DFT results

diamond cubic elemental silicon, nearest-neighbor Ge$_\text{Si}$–Si$_\text{i}$ pair, charge -1, spin 1/2, about Cs symmetry, nucleus: Si with 4 Si at 2.35 to 2.36 Å, 4.33 Å from the atom with the most spin, mean of 2 alike; r²SCAN on HSE06 geometries (remark: probably depends on the cell's size; sensitive to the k-mesh; the isotropic part lacks core polarization); isotropic ²⁹Si hyperfine coupling a -86.7 MHz; axial ²⁹Si hyperfine coupling b (A∥ = a + 2b) -1.92 MHz